Computed values

| Compound | Symmetry | System | Theory | Remark | Result |
|---|---|---|---|---|---|
| gas-phase reaction PH2(NMe2) → PH3 + MeN=CH2 | - | - | PBE0-D3(BJ) | - | modulus of the imaginary harmonic frequency of the transition structure 1105 cm^-1; length of the C-H bond being cleaved at the first-order saddle point 1.289 Å; length of the P-N bond being cleaved at the first-order saddle point 2.433 Å; r‡(P···H), forming 1.772 Å |
| MoCl5 on clean W(110) | - | intact molecule, surface coverage 0.88 nm^-2 | vdW-DF2 | the same calculation in r2SCAN+rVV10 missed its lab check; at best metastable, as a reacted form is lower in r2SCAN+rVV10 | adsorbate binding energy Eb (more negative = stronger binding) -4.42 eV |
| cubic diamond (carbon) | - | Hg_C, lowest-energy structure taken separately for each charge | DD-r²SCAN | - | Ω_rel for q = +1 with EF at the valence-band maximum 16.4 Å3; relaxation volume ΔV_rel of the +1 charge state, Fermi energy at the conduction band edge 17.3 Å3; ∂E^f/∂ε_biax, (001) plane, tensile ε > 0, q = +1, EF = VBM -857 meV/%; strain derivative of the defect formation energy under uniaxial tension along [110], charge state +1, Fermi level at the VBM -424 meV/% |
| the gas-phase ion-pair formation e⁻ + SnCl2(OH2) → SnCl2⁻ + H2O⁺ + e⁻ | - | - | ωB97M-V//ωB97X-D3(BJ) | not checked against measurements | thermochemical reaction threshold ΔE(0 K) 11.54 eV |
| a-InGaZnO4 (low density, 4.75 g/cc) | - | H atom (neighbours In at 1.74 Å (which has 4 O); nearest O at 2.83 and 2.86 Å) at interstitial H (charge -1; as H on metal; nearest metals In at 1.7 Å, In at 3.0 Å, Ga at 3.2 Å, In at 3.3 Å and Zn at 3.6 Å) | r²SCAN | such values missed their lab check, which had only other elements; a learned potential made the glass; usually not the lowest form at this charge | ²H quadrupole coupling constant C_Q 0.056 MHz; EFG asymmetry parameter η 0.08 |
| titanium disilicide | Fddd | C54 phase, b < a < c, uniaxial tension along [010], all other stress components relaxed | r²SCAN | - | lateral strain normal to both the tensile axis and [100] at 1% elongation -0.2 %; lateral strain normal to both the tensile axis and [100] at 2.5% elongation -0.4 %; lateral strain normal to both the tensile axis and [100] at 5% elongation -0.9 %; lateral strain normal to both the tensile axis and [100] at 7.5% elongation -1.3 %; lateral strain normal to both the tensile axis and [100] at 10% elongation -1.8 %; lateral strain normal to both the tensile axis and [100] at 12.5% elongation -2.2 % |
| zinc-blende gallium(III) phosphide | F-43m | Ru_Ga, spin-polarized, total moment 0 μB at charge state +1 and 1 μB at charge state 0 | DD-r²SCAN | such values missed their lab check | vertical emission energy for radiative capture of an electron by the defect in charge state +1 1.29 eV; vertical photoionisation energy for electron release from charge state 0 1.68 eV; photon energy of vertical emission on hole capture at charge 0, if radiative 0.67 eV; optical ionization energy (vertical) for hole detrapping from charge +1 1.07 eV |
| the aqueous equilibrium [AlF2(H2O)4]⁺ + F⁻ ⇌ [AlF3(H2O)3] + H2O | - | - | DLPNO-CCSD(T)/CBS//B3LYP-D4 plus ωB97M-V/SMD solvation with no outer waters | the same calculation in ωB97M-V/SMD missed its lab check; the method's mean absolute error on like measurements is 9.5 log units | decadic logarithm of the complexation constant at 25 °C 20.9 |